DFT results

Task: estimate the DFT (r2SCAN) result for a Si vacancy near the interface of nitrided SiO2 on 4H-SiC(11-20) (2.2 Å into the 4H-SiC from interface 1) (remark: one site in one model; a metastable level in HSE06; the defect moves or rebonds away from this site; includes a wider rearrangement of the stack; a broken-symmetry spin state; the same calculation in HSE06 missed its lab check).
Answer: 0/-1 trap level above the valence band edge of 4H-SiC 1.71 eV

Q: What does DFT (r2SCAN) give for H_i in a-In-Ga-O (In:Ga = 1:5) (H attached to Ga (2.07 Å) and a second Ga (2.07 Å), 2.23 Å from the closest O, charge state q = 0) (remark: a learned potential made the glass)?
A: The Bader net charge on hydrogen is -0.06 e.

Task: estimate the DFT (r2SCAN) result for diffusion of the interstitial H in bulk MnP-type NiSi (remark: not checked against measurements).
Answer: migration energy barrier 0.27 eV

Q: What does ωB97M-V//ωB97X-D3(BJ) give for the reaction TeO2(OH)2(g) → TeO(OH)2(g) + O(g) (remark: not checked against measurements)?
A: The D_0 is 2.02 eV.

Q: What does harmonic transition-state theory on optB88-vdW//rev-vdW-DF2 give for CH3* dissociation to CH2* and H* on the Rh(111) surface at a precoverage of 7.9 CH3 nm⁻² (1.01 nm² of surface per periodic cell) (remark: the same calculation in rev-vdW-DF2 missed its lab check on clean surfaces' barriers; the layer rearranges into a higher form than its reference, and a lower one may exist; the search may have missed a lower arrangement of the layer)?
A: The log10 of the forward rate constant in s⁻¹ at 200 °C is 8.4, the log10 of the forward rate constant in s⁻¹ at 300 °C is 9.2, the log10 of the forward rate constant in s⁻¹ at 400 °C is 9.8 and the log10 of the reverse rate coefficient in s⁻¹ per surface site at 300 °C, for unit coverages of the reacting species is 10.6.

Task: estimate the DFT (r2SCAN) result for Be-doped InP (F-43m, 6.25% of In sites substituted, 1.2×10²¹ cm⁻³) (periodic impurity array (q = 0), undoped r2SCAN+rVV10 latt. params., w/o SOC) (remark: not checked against measurements).
Answer: impurity scattering potential for holes (rms matrix element times cell volume) at q = 0.76 Å⁻¹ and 0.25 eV from the valence band edge 4 eV Å³

Task: estimate the r2SCAN with HSE06 band edges result for interstitial Mo in wurtzite InN (space group P63mc) (with chemical potentials relative to the elements of -1.07 eV for Mo) (remark: an unsure finite-size correction; a lower state may be missing; the guest may have taken a host atom's site; not checked against measurements).
Answer: formation energy in the +6 charge state with the Fermi level at the valence band maximum 0.38 eV

Q: What does HSE06-D3(BJ)//r2SCAN+rVV10 give for the etch step COF2(g) → COF (on 1 O and 1 Ti) + F (on 1 Ti) (COF2 breaking its C-F bond) on bare (001) face of tetragonal-phase SrTiO3, terminated by a TiO2 plane (simulation cell with a 1.21 nm² cross-section parallel to the surface) (remark: not checked against measurements)?
A: The product energy with respect to the separated reactants is -2.97 eV.

Q: What does harmonic transition-state theory on RPBE//rev-vdW-DF2 give for the reaction SiH3Cl* → SiH2Cl* + H* on Si-terminated TiSi(210) (axes b < c < a)?
A: The log10 of the forward rate constant in s⁻¹ at 200 °C is 12.4, the log10 of the forward rate constant in s⁻¹ at 300 °C is 12.6, the log10 of the forward rate constant in s⁻¹ at 400 °C is 12.8, the log10 of the reverse rate coefficient in s⁻¹ per surface site at 300 °C, for unit coverages of the reacting species is 12.3 and the log10 of the probability of reaction per surface impingement from the gas at 300 °C is -0.4.

Task: estimate the rev-vdW-DF2//r2SCAN+rVV10 result for the etch step (*Si)(*SiH)SiF2 + HF(g) → (*SiH)SiF3 + *SiH (HF breaking the Si-Si back bond; once the site has reacted with 1 HF) on Si(110), with one H on each top Si atom (1.25 nm² cell) (remark: not checked against measurements).
Answer: pre-reaction adsorption energy (negative = favorable) -0.26 eV and energy of reaction (infinitely separated reactants to product) -1.81 eV

Task: estimate the ωB97M-V//ωB97X-D3(BJ) result for the gas-phase reaction SiCl(CH3)3 + SiH3OSiOSiH3 → Si(CH3)3(SiCl(OSiH3)2) (second reactant: a molecular model of a twofold Si, which is a silylene; surface modeled: silica).
Answer: Eckart κ(T) for the highest transition state at T = 100 °C 1, Eckart κ(T) for the highest transition state at T = 200 °C 1, Eckart κ(T) for the highest transition state at T = 300 °C 1 and Eckart κ(T) for the highest transition state at T = 400 °C 1

Task: estimate the PBE0-D3(BJ) on r2SCAN+rVV10 geometries result for the reaction Si-O + HF → Si-F + H-O of one molecule with one Si-O bond in a-SiO_x with x = 1.75 (simulation cell: Si40O70) (at one Si–O bond taken as typical, 1.63 Å long and at 147° to the leaving atom's other bond, attacked Si coordinated to 3 O and 1 Si, leaving O to 2 Si) (remark: the glass is a bond-switching model; the attacked bond doesn't fully break).
Answer: calculated supercell bandgap at the Γ point in the transition state 6.47 eV and calculated E_g (supercell, Γ, product state) 6.38 eV